Computed values

Formula & Symmetry & Theory & Median energy of optical transitions [eV] \\
\hline
monoclinic O$_{3}$SbSr & No. 12 & DFT-r2SCAN & 6.273 \\